1. α-cristobalite SiO2(101) surface with a single-silanol density of 4.9 nm⁻², reaction O-Fe(iPr-amd)* + H2 → O-FeH* + HiPr-amd (co-reactant's ligand exchange; following O-H* + Fe(iPr-amd)2 → O-Fe(iPr-amd)* + HiPr-amd; the grafted Fe is bonded to one O and one OH of the surface; iPr-amd = N,N'-diisopropylacetamidinato), cell cross-section 1.63 nm² parallel to the surface: transition-state theory on r²SCAN+rVV10 (remark: this method missed its lab check on barriers; a lower path may exist; the products lie above the transition state) log10 of the reaction rate per free site in s⁻¹ from the gas at 1 Torr and 100 °C -4.8, log10 of the reaction rate per free site in s⁻¹ from the gas at 1 Torr and 200 °C -3.0, log10 of the reaction rate per free site in s⁻¹ from the gas at 1 Torr and 300 °C -1.8, log10 of the reaction rate per free site in s⁻¹ from the gas at 1 Torr and 400 °C -0.9
2. hydroxylated (-111) face of monoclinic-phase HfO2 bearing 2.3 terminal and 2.3 bridging OH groups per square nanometer, Si atom (bonded to 2 H and 2 N, and to O of the surface) of intact adsorbed SiH2(NEt2)2, 0.57 nm⁻² coverage: r²SCAN ΔSCF on r²SCAN+rVV10 geometries (remark: not checked against measurements) Si 2p3/2 core-level binding-energy shift relative to Si bonded to 2 H and 2 N in gaseous SiH2(NEt2)2 -0.42 eV, initial-state part of the Si 2p3/2 shift (relative to Si bonded to 2 H and 2 N in gaseous SiH2(NEt2)2) 0.86 eV, final-state (screening) part of the Si 2p3/2 shift (relative to Si bonded to 2 H and 2 N in gaseous SiH2(NEt2)2) -1.28 eV
3. reaction WCl5(g) + 5/2 H2O(g) → W(s) + 5/4 O2(g) + 5 HCl(g): ωB97M-V with measured sublimation enthalpies (remark: this method missed its lab check) ΔH(298 K) of reaction 5.92 eV
4. Si–O bond cleavage by aqueous H2F3⁻ in the low-k organosilicate cluster model Si(CH3)2(OH)-OSi(OH)3, 3 added explicit waters, c(etchant) = 1 mol/L, associative path instead of the lowest path located: r²SCAN-D4/SMD//B3LYP-D4 (remark: this method missed its lab check) Gibbs free energy barrier at 25 °C (largest rise from the reactants or any preceding minimum) 77.3 kJ mol⁻¹
5. diamond (carbon), Ru at a substitutional site (Ru_{C}), charge +1, spin 1/2, about D2d symmetry, nucleus: C with 4 C at 1.54 to 1.56 Å, 2.97 Å from the atom with the most spin, mean of 4 alike: r²SCAN on HSE06 geometries (remark: not a gapped ground state in this method; in a test radical the isotropic part was over 25% off the all-electron value) isotropic ¹³C hyperfine coupling constant -0.66 MHz, b(¹³C) (where A∥ = a + 2b) 0.73 MHz
6. amorphous Al2O3 with a surface fluorine density of 7.2 nm⁻², F atom (bonded to 2 Al of the surface; F-surface Al 1.75 to 1.78 Å) of reacted F2 (split into 2 × F (on Al)), 0.90 nm⁻² coverage: HSE06 ΔSCF on r²SCAN+rVV10 geometries (remark: its lab check passed, but had no case like this; one small patch, and a learned potential made the glass; the surface is metastable, as it has a lower form; other products may be lower) F 1s BE (vs. E_vac of the adsorbate-free surface, one-point calibration to experiment) 695.06 eV
7. O vacancy complexed with NH near the o-HfO2(100)/a-SiO2 heterointerface, depth into orthorhombic HfO2 from interface 1: 0.7 Å: HSE06 hybrid DFT (remark: one site in one model; the passivant doesn't stay bonded at the defect; its depth differs with its charge) total spin magnetic moment (q = +2) 0.00 μ_B
8. the reaction RuCp2* → Ru(Cp)* + (Cp)* on Ru(0001) precovered with 10.1 O per nm², 1.59 nm² cell: rev-vdW-DF2 (remark: DFT didn't follow the whole path) zero-point energy contribution to the forward activation barrier -0.05 eV
9. reaction Ni(CH2CHCH2)2* → Ni(CH2CHCH2)* + CH2CHCH2* on Ni-terminated δ-Ni2Si(100) (axes b < a < c) precovered with 6.7 CH3 per nm², 1.05 nm² of surface per periodic cell: harmonic transition-state theory on r²SCAN+rVV10//rev-vdW-DF2 (remark: the same calculation in rev-vdW-DF2 missed its lab check on clean surfaces' barriers; the layer rearranges into a higher form than its reference, and a lower one may exist; DFT didn't follow the whole path; may be too fast, as any rise to the separated fragments isn't counted) log₁₀ of the forward rate constant kf (s⁻¹) at 200 °C -4.5, log₁₀ of the forward rate constant kf (s⁻¹) at 300 °C -1.7, log₁₀ of the forward rate constant kf (s⁻¹) at 400 °C 0.2, log₁₀ of the reaction probability per gas-surface collision at 300 °C, without blocking by the layer -13.8
10. hexagonal NbB2 (niobium diboride) in P6/mmm, Mn diffusing by the vacancy mechanism, on the Nb sublattice, in a pair with one Nb vacancy: PBEsol on r²SCAN geometries (remark: not checked against measurements; an upper bound; activation energies built on it missed their lab check) migration barrier within the (001) plane 5.34 eV, upper bound on the migration barrier for three-dimensional diffusion 7.32 eV, highest transition-state energy among the impurity hops, referenced to the ground-state impurity–vacancy complex 2.15 eV
11. 4H-carborundum in P63mc, Ti–C complex (Ti_{Si}–C_{Si}), 4H polytype, charge -1, spin 1/2, on the quasi-cubic site of Si and the quasi-cubic site of Si, about C1 symmetry, nucleus: Ti with 4 C at 2.05 to 2.10 Å, part of the defect and with the most spin: PBEsol on HSE06 geometries (remark: not checked against measurements) ⁴⁷Ti quadrupolar coupling constant 30.4 MHz
12. hydroxylated rutile SnO2(110), with 4.7 terminal OH and 4.7 bridging OH per nm², ordered monolayer of the aminosilane C10H17NSi (O-H* + R-SiMe2(NMe2) → O-SiMe2R* + HNMe2, R = phenyl): BEEF-vdW on rev-vdW-DF2 geometries (remark: this kind of calculation missed its lab check; sensitive to the slab's thickness) packing density with the lower energy per molecule (2.33 vs. 3.11) 2.33 molecules/nm²
13. transition state of the gas-phase protolysis Pt(CH3)2(cod) + CH3SH → Pt(CH3S)(CH3)(cod) + CH4, singlet path; cod: 1,5-cyclooctadiene: ωB97X-D3(BJ) incipient H–C bond distance 1.50 angstrom, MBO of the forming H–C bond 0.32
14. hexagonal gallium mononitride, Fe–Ca complex (Fe_{Ga}–Ca_{Ga}), lowest-energy structure taken separately for each charge: HSEsol (remark: not checked against measurements) trap level Et − Ev (0/+1) 0.02 eV, pressure coefficient of the (+1/0) charge transition level with respect to the valence band edge -5 meV/GPa, pressure derivative of the (+1/0) level depth below the conduction-band minimum 42 meV/GPa
15. pristine monoclinic ZrO2(-111), F atom (bonded to Si; F-Si 1.63 Å) of intact adsorbed SiF4, 0.75 nm⁻² coverage: r²SCAN ΔSCF on r²SCAN+rVV10 geometries (remark: not checked against measurements; at best metastable, as a reacted form is lower) F 1s binding energy shift relative to F bonded to Si in gas-phase SiF4 -4.07 eV, initial-state component of the F 1s binding energy shift with respect to F bound to Si in gaseous SiF4 -2.26 eV, core-hole screening part of the F 1s CLS relative to F bonded to Si in an isolated SiF4 molecule -1.81 eV
16. adsorbate-free Mo (110) facet, surface Mo atom (bonded to 10 Mo, and to Si of the adsorbate; level with the adsorbate-free surface's top heavy atom; one of 2 alike) beside intact adsorbed SiF2, 0.89 nm⁻² coverage: r²SCAN ΔSCF on r²SCAN+rVV10 geometries (remark: its lab check passed, but had no case like this) BE(Mo 3d5/2) relative to the Fermi edge with single-line experimental calibration 227.56 eV, Mo 3d5/2 binding energy shift relative to the substrate peak -0.33 eV, initial-state component of the Mo 3d5/2 binding energy shift with respect to the substrate line -0.29 eV, Mo 3d5/2 XPS shift due to final-state effects, measured from the substrate's own peak -0.04 eV
17. gaseous CCl3O, name: trichloromethoxy radical: G0W0@ωB97X-D3(BJ)//ωB97X-D3(BJ) (remark: not checked against measurements) EB of occupied level 19 (numbered from the HOMO, degenerate levels grouped) 26.2 eV, EB of occupied level 20 (numbered from the HOMO, degenerate levels grouped) 28.0 eV, EB of occupied level 21 (numbered from the HOMO, degenerate levels grouped) 33.2 eV, EB of occupied level 22 (numbered from the HOMO, degenerate levels grouped) 34.5 eV
18. clean amorphous InGaZnO4 surface, one impact of a neutral 25 eV H atom, normal incidence, aimed 0.1 Å from the highest In atom, on a line passing 1.69 Å from O at the top and 0.10 Å from In 1.2 Å below the top, slab at 0 K, at the moment of greatest force on the projectile: r²SCAN molecular dynamics (remark: the pseudopotentials make the closest collision's repulsion too high; one trajectory, not a mean; a learned potential made the glass) force experienced by the projectile 114.9 eV/Å, nearest-neighbour projectile–In separation dNN 0.82 angstrom, vertical distance of the projectile below the host's top atom (negative above it) 0.37 angstrom, projectile kinetic energy 0.38 eV
19. amorphous In-Ga-Zn-O (In:Ga:Zn = 4:1:1), O atom (bonded to 1 In, 1 Ga and 1 Zn; 3.04 Å from the defect) at an O vacancy (charge +2; the missing O was bonded to 2 In and 1 Ga; nearest metals In at 2.3 Å, Ga at 2.6 Å, In at 2.8 Å, Zn at 3.0 Å and In at 3.8 Å): r2SCAN meta-GGA (remark: not checked against measurements; a learned potential made the glass; without the cell's charged background, about 0.2 eV higher per unit of positive charge; with the core hole its sign may differ) O 1s BE shift (initial state only) vs. mean O BE of the defect-free film 0.32 eV, defect-induced initial-state shift in the O 1s binding energy of the same atom 0.53 eV
20. amorphous In-Zn-O with In:Zn = 5:1, In atom (bonded to 5 O; 2.42 Å from the defect) at an O vacancy (charge +2; the missing O was bonded to 4 In; nearest metals In at 2.1 Å, In at 2.4 Å, In at 2.6 Å, In at 3.1 Å and In at 3.1 Å): r2SCAN meta-GGA (remark: such values missed their lab check, which had only other elements; a learned potential made the glass) QCC C_Q for In-115 -166 MHz, electric field gradient asymmetry parameter 0.27
21. amorphous InGaZnO4 capped with amorphous HfO2, O atom (bonded to 3 Hf at 2.06 to 2.12 Å; 3.3 Å from the defect's centre; 1.8 Å into the amorphous HfO2 from the interface) at interstitial O (charge -2; 1.1 Å into the amorphous InGaZnO4 from the interface) in a stack: r²SCAN ΔSCF on HSE06 geometries (remark: atoms' shifts narrowly missed their lab check; one small model of the interface; includes a wider rearrangement of the stack; atoms move off their sites) ΔBE (O 1s, same atom, with defect minus without) -0.43 eV
22. Si-doped GaP (F-43m, 7.7×10²⁰ cm⁻³, 3.12% of P sites substituted), periodic dopants in the neutral charge state, lattice vectors of the r2SCAN-relaxed undoped host, spin-orbit effects omitted: HSE06 on r²SCAN geometries (remark: not checked against measurements) number of free holes per dopant atom 1, calculated undoped host band gap 2.262 eV
23. H abstraction step Rh(N,N′-dimethylacetamidinate)(CO)2* → Rh(CH3NC(CH3)NCH2)(CO)2* + H* on rhodium(111) at a C2H5 precoverage of 5.1 nm⁻², 1.57 nm² cell, Me-amd: N,N'-dimethylacetamidinate: RPBE//rev-vdW-DF2 (remark: any barrier to entering the layer is left out) apparent activation energy relative to the gas-phase reactant 3.26 eV
24. AlN(0001), with three F for every four top Al atoms, surface Al atom (bonded to 3 N, and to Cl of the adsorbate; 1.7 Å below the adsorbate-free surface's top heavy atom; one of 2 alike) beside intact adsorbed AlCl3, coverage 1.00 per nm²: r²SCAN on r²SCAN+rVV10 geometries (remark: the slab has an unscreened polarization field; partly dissociated, with a bond stretched by over 18%; at best metastable, as a reacted form is lower; a bond of the surface opens) ground-state partial charge on Al from Bader analysis 2.40 e, Bader charge of Al with the core hole (hole charge included) 2.63 e, range of initial-state Al 2p3/2 core-level shifts among like atoms (max − min) 0.10 eV
25. B1 lead monoselenide, Li in an interstitial position (Li_{i}): r²SCAN+rVV10 with HSE06 band edges (remark: a lower state may be missing; this method missed its lab check) highest stable charge state 1 e, lowest charge state that is stable 0.00 e
26. RuAl in Pm-3m, Si-O pair (Si on Al's site and interstitial O), CsCl type structure, 108-site supercell, 4.46 Å apart, sharing no host neighbours, O beside 2 Al and 2 Ru: r2SCAN meta-GGA excess relaxation volume of the pair over the two separated defects combined 0.0 Å³, largest shift in position of any host atom 0.32 angstrom, Bader charge on Si 0.63 e, d_min(Si-Ru) 2.51 angstrom, Si off-site displacement 0.02 angstrom, Bader charge on O -1.42 e
27. cubic GaSb (gallium(III) antimonide) in F-43m, recoiling Sb atom, single 11.9 eV recoil along [0.32 -0.48 1] in a 144-atom cell at 0 K, 4-fold Ga coordination, launched 26° from the vector to a bonded neighbour, initial line of flight passing 1.2 Å from the Ga atom 2.4 Å ahead: r²SCAN molecular dynamics distance between the recoiling atom and its original site 78.66 fs into the recoil 1.91 angstrom, distance between the recoiling atom and its original site 116.44 fs into the recoil 2.27 angstrom, distance between the recoiling atom and its original site 171.16 fs into the recoil 2.49 angstrom, distance between the recoiling atom and its original site 261.16 fs into the recoil 2.29 angstrom, distance between the recoiling atom and its original site 388.66 fs into the recoil 1.97 angstrom, distance between the recoiling atom and its original site 576.16 fs into the recoil 1.35 angstrom
28. SiH3SiH2 adsorbed on Si-terminated CoSi2(111) carrying 3.4 preadsorbed C2H5C5H4 per nm², 1.49 nm² of surface per periodic cell: RPBE//rev-vdW-DF2 (remark: the same calculation in rev-vdW-DF2 missed its lab check on clean surfaces; a bond is so stretched that an adsorbate may be little more than its pieces; the layer has a lower arrangement that the search missed; the clean surface was searched harder than the layer; the clean surface's cell may differ in width) adsorption energy relative to that on the clean surface (positive = destabilized) 1.10 eV
29. elemental silicon-I, Te–Bi complex (Te_{Si}–Bi_{Si}), lowest-energy structure taken separately for each charge: HSE06 hybrid DFT formation energy relative to the unstrained crystal at -1.5% hydrostatic volume strain, defect charge 0 226 meV, formation energy relative to the unstrained crystal at +1.5% hydrostatic volume strain, defect charge 0 -224 meV, ΔEf at -2% biaxial strain in the (001) plane, lowest-energy defect orientation, q = 0 311 meV, formation energy at -1% strain under [110] uniaxial stress relative to the unstrained crystal, charge state 0, energetically most favourable orientation 63 meV, formation energy at +1% strain under [110] uniaxial stress relative to the unstrained crystal, charge state 0, energetically most favourable orientation -113 meV
30. In substituting for Ru in amorphous Ru72B28, sample mean, one value per site: RPBE on r²SCAN geometries (remark: not checked against measurements; a learned potential made the glass) substitutional energy with respect to bulk indium and bulk ruthenium 0.85 eV
31. bare GaAs(110), reaction Sb(CH3)3(g) → Sb(CH3)2* + CH3* (dissociative adsorption; Sb(CH3)2 goes to the As atom and CH3 to the Ga atom) at two top atoms that face each other across a trough (bare Ga and bare As), cell cross-section 1.35 nm² parallel to the surface: rev-vdW-DF2//r²SCAN+rVV10 (remark: not checked against measurements) binding energy before reaction (negative if bound) -0.91 eV, energy of the product relative to the separated reactants -0.56 eV
32. triclinic ordered GeSe0.75S0.25 in P-1, Pd-on-Ge substitution (Pd_{Ge}), ordered alloy, Wyckoff position 2i with 1 S and 2 Se neighbors at an average distance of 2.53 Å: DD-RSH-CAM (remark: may be too deep; less sure for a partly filled d or f shell) trap level Et − Ev (-1/0) 0.47 eV, trap depth Ec − Et (-1/0) 0.94 eV, trap level Et − Ev (-2/-1) 0.89 eV, trap depth Ec − Et (-2/-1) 0.52 eV